First-principles data

When a surface Ni atom (bonded to 6 Al and 3 Ni, and to N of the adsorbate; level with the adsorbate-free surface's top heavy atom) beside intact adsorbed benzotriazole on bare NiAl(110) (coverage 1.08 per nm²) is calculated with PBEsol ΔSCF on r2SCAN+rVV10 geometries (remark: its lab check passed, but had no case like this), the Ni 2p3/2 core-level binding energy relative to EF (calibrated against one experimental peak) is 852.84 eV and the Ni 2p3/2 core-level shift with respect to the substrate line is -0.03 eV.
When a surface Ni atom (bonded to 4 Si, and to C of the adsorbate; 0.2 Å above the adsorbate-free surface's top heavy atom) beside intact adsorbed Mo(CO)6 on bare Pnma-NiSi(010) (shortest cell edge along b) (surface concentration Γ = 0.89 nm⁻²) is calculated with r2SCAN ΔSCF on r2SCAN+rVV10 geometries (remark: its lab check passed, but had no case like this; the thin slab distorts; the surface is metastable, as it has a lower form; its calibration, in a metal, may not carry over; at best metastable, as a reacted form is lower; a bond of the surface opens), the Ni 2p3/2 core-level binding energy relative to EF (calibrated against one experimental peak) is 853.70 eV.